Computed values

crystal, space group, theory, result, measured
SiO2, "C222, no. 21", HSE06 hybrid DFT, theoretical band gap 7.65 eV, SiO2 (phase not stated): band gap = 9.0 eV (300 K)
C12H16Br2, "P21/c, no. 14", r2SCAN+rVV10, average Bader volume of C 9.2 Å^3; average Bader volume of H 6.0 Å^3; average Bader volume of Br 35.3 Å^3, -